Simulation summary

r²SCAN run on melt-quenched amorphous InGaZnO₄ (quench rate 270 K/ps), O atom (bonded to 1 In, 1 Ga and 1 Zn; 3.27 Å from the defect) at an O vacancy holding one H (charge +1; as H on metal; the missing O was bonded to 2 In and 1 Ga; nearest metals Ga at 1.9 Å, In at 2.3 Å, In at 2.6 Å, Zn at 2.8 Å and In at 3.1 Å) (remark: such values missed their lab check; a learned potential made the glass) finished: nuclear quadrupole coupling constant C_Q of ¹⁷O = 6.47 MHz, asymmetry ηQ of the quadrupole coupling tensor = 0.30